DFT results

| Crystal | Symmetry | System | Theory | Distance from Hf to its nearest atom (in the bulk, charge +1) [Å] | Löwdin charge of Hf (in the bulk, charge +1) [e] | Hirshfeld moment of Hf (in the bulk, charge +1) [μB] |
|---|---|---|---|---|---|---|
| silicon | Fd-3m | interstitial Hf at the Frank partial of interstitial type, Burgers vector 1/3⟨111⟩, line along ⟨110⟩, fault plane (111), core structure: 5/7 ring, with every atom fourfold, one defect per 15.4 Å of line | DFT (r2SCAN) | 2.51 | 0.06 | 0.80 |